otherwise bare Ge(001)-(2×1), reaction Br* + H* → HBr(g) (recombinative desorption) at facing atoms of two dimer rows (Ge-Br and Sn-H), 2.56 nm² cell by r2SCAN+rVV10 → TS distance between the Br and H atoms that become bonded 1.57 angstrom, d(Sn–H) at the TS (bond cleaved) 2.26 angstrom, d(Ge–Br) at the TS (bond cleaved) 2.79 angstrom, lower bound on ν$_{imag}$ at the transition state 41 cm⁻¹